Calculated properties

Ba3Ge2As4 [C2/c] was studied in r²SCAN+rVV10, where its barium 5p occupation number per atom equals 6.0, its VBM-referenced center of mass of the occupied Ba 5p partial DOS equals -13.24 eV, its germanium 4s occupation number per atom equals 1.4, its VBM-referenced center of mass of the occupied Ge 4s partial DOS equals -8.91 eV, its germanium 4p occupation number per atom equals 2.5 and its arsenic 4s occupation number per atom equals 1.7.
Within r2SCAN, AgInSn [Ima2] is found to have a mean atoms-in-molecules (AIM) charge on Ag of -0.36 e, a mean atoms-in-molecules (AIM) charge on In of 0.28 e and a mean atoms-in-molecules (AIM) charge on Sn of 0.08 e.
Mg3Ga3Sn [P63/m] was studied in r2SCAN, where its plasma frequency equals 5.68 eV, its root-mean-square Fermi velocity equals 7.70 ×10⁵ m/s, its product of electrical resistivity ρ and carrier mean free path λ equals 12.5 ×10⁻¹⁶ Ω m², its ħω_p,min equals 5.19 eV, its ωp,max equals 6.54 eV and its product of resistivity and electron mean free path along the most favourable axis equals 9.91 ×10⁻¹⁶ Ω m².
RbCoNpSe3 [P21/m] was studied in r²SCAN+rVV10, where its nearest-neighbour bond length d(Co–Se) equals 2.46 angstrom, its nearest-neighbour bond length d(Np–Se) equals 2.84 angstrom and its nearest-neighbour bond length d(Rb–Se) equals 3.44 angstrom.
Within r2SCAN, Ca2RhAuN [P4/mmm] is found to have a rhodium 4d occupation number per atom of 8.1, a band center ε_4d − EF of occupied Rh states of -2.72 eV, a gold 5d occupation number per atom of 9.9, a band center ε_5d − EF of occupied Au states of -4.53 eV, a nitrogen 2p occupation number per atom of 4.3 and a band center ε_2p − EF of occupied N states of -4.52 eV.
Within r2SCAN, Pr2Rh3Ge5 [Ibam] is found to have a DOS(EF) of 0.42 per eV per atom.
KTh2(PO4)3 (potassium thorium phosphate) [C2/c] was studied in r²SCAN shifted to the HSE06 gap, where its static refractive index n(0) equals 1.71, its high-frequency dielectric constant equals 2.93, its n at 589 nm equals 1.73, its long-wavelength birefringence equals 0.034, its birefringence at a wavelength of 589 nm equals 0.035 and its Abbe number equals 69.
Within r2SCAN, K2FePu3O12 [C2/m] is found to have an enthalpy of formation of -2.3 eV atom⁻¹.